First-principles data

Formula	Symmetry	Functional	V0 (MLIP-relaxed structure) [Å³ per atom]	Formation energy from a machine learning potential at its own optimized geometries [eV atom⁻¹]	ML-potential decomposition energy (negative if stable, all structures relaxed with the same potential) [meV atom⁻¹]
K2CuAs2	Cmcm	the learned potential PET-MAD, at its own relaxed structure and not DFT's	25.57	-0.332	149